DFT results

[r²SCAN+rVV10] a shorted capacitor of polar (Pca21) ZrO2 (001) between Mo(110) electrodes, 8 cation planes thick, bcc Mo strained to fit the film, abrupt single-domain model, polarization counted from cubic fluorite (remark: not checked against measurements): internal electric field along the film normal (positive along the polarization) = -0.2 MV/cm
[PBEsol on r²SCAN+rVV10 geometries] a shorted capacitor of wurtzite Al0.67Sc0.33N (0001) on Pt(111) and under Zr-ended ZrN(111), 8 cation planes thick, ordered alloy with zigzag chains of the rarer cation, fcc Pt and rock-salt ZrN strained to fit the film, abrupt single-domain model, polarized toward the top interface (remark: not checked against measurements; a band edge may be pinned at the Fermi level): internal electric field along the film normal (positive along the polarization) = -6.7 MV/cm
[PBEsol on r²SCAN+rVV10 geometries] MFM capacitor at V = 0 (film: Pca21 Hf0.5Zr0.5O2 (001), both electrodes: MoN (0001) with Mo termination), 8 cation planes in the ordered alloy film, lattice mismatch taken up by straining the NiAs-type MoN, sharp-interface monodomain model, polarization relative to the cubic fluorite parent (remark: not checked against measurements; the electrode is strained by up to 8.1%): internal electric field along the film normal (positive along the polarization) = 5.2 MV/cm
[TASK on r²SCAN+rVV10 geometries] a shorted capacitor of polar (Pca21) Hf0.5Zr0.5O2 (001) on Ti-ended TiN(111) and under Mo(110), 8 cation planes thick, ordered alloy, rock-salt TiN and bcc Mo strained to fit the film, abrupt single-domain model, polarization counted from cubic fluorite, polarized away from the top interface (remark: not checked against measurements; the film became distorted at an interface): internal electric field along the film normal (positive along the polarization) = -7.1 MV/cm
[r²SCAN+rVV10] MFM capacitor at V = 0 (film: Pca21 Hf0.5Zr0.5O2 (001), both electrodes: IrO2 (100) with O termination), 8 cation planes thick, ordered alloy, rutile IrO2 strained to fit the film, abrupt single-domain model, polarization counted from cubic fluorite, with 1/2 O removed and 1/2 F added for each outermost cation at its top interface, polarized toward the top interface (remark: not checked against measurements; an electrode reconstructed; the film became distorted at an interface): internal electric field along the film normal (positive along the polarization) = -9.9 MV/cm
[RPBE on r²SCAN+rVV10 geometries] ferroelectric orthorhombic (Pca2_1) Hf0.5Zr0.5O2(111) sandwiched between short-circuited Pt(111) electrodes, 6 cation planes thick, ordered alloy, fcc Pt strained to fit the film, abrupt single-domain model, polarization counted from cubic fluorite, with Si in place of all the outermost cations at its top interface, polarized toward the top interface (remark: not checked against measurements; an electrode reconstructed; rough, as the potential in the film isn't linear): internal electric field along the film normal (positive along the polarization) = -2.5 MV/cm
[r²SCAN+rVV10] wurtzite-phase AlN(0001) layer between two platinum (111) contacts held at the same potential, 8 cation planes thick, fcc Pt strained to fit the film, abrupt single-domain model, with 1/3 N removed for each outermost cation at its top interface, polarized toward the top interface (remark: not checked against measurements; an electrode reconstructed): internal electric field along the film normal (positive along the polarization) = -11.4 MV/cm
[PBEsol on r²SCAN+rVV10 geometries] wurtzite-phase Al0.67Sc0.33N(0001) layer between two niobium (111) contacts held at the same potential, 8 cation layers, cation-ordered alloy with the minority species in zigzag chains, body-centered cubic Nb strained into lattice match with the film, sharp-interface monodomain model (remark: not checked against measurements; the electrode is strained by up to 5.3%): internal electric field along the film normal (positive along the polarization) = -1.3 MV/cm